Computed values

La6Cu2SiGeSe14 (P3) was studied in vdW-DF3-opt1, where its average volume per atom equals 25.0 Å^3/atom.